First-principles data

P_{S} (site 1 of 2) in Pt3 S4 Se4 Sn1 (P-3m1, #164) (1 in 16) was studied in PET-MAD-S 1.6 (machine-learned potential) (remark: doubtful: it includes the strain energy of another functional's geometry), where its substitutional energy equals 0.61 eV. P1 S4 Sc5 (Immm, #71) was studied in GGA-PBEsol, where its density of states N(E) averaged over approximately E_F ± 0.4 eV equals 0.460 states/eV per atom. Within r²SCAN, Sc3RhAl3Si2 (P-62m) is found to have an average volume per atom of 17.0 Å³/atom. Within GGA-PBEsol, Au1 Co2 Cu1 N1 (P4/mmm, #123) is found to have a density of states N(E) averaged over approximately E_F ± 0.4 eV of 0.840 states/eV per atom, a spin polarization near E_F of -47.64 % and a largest atomic spin magnetic moment of 1.058 μB.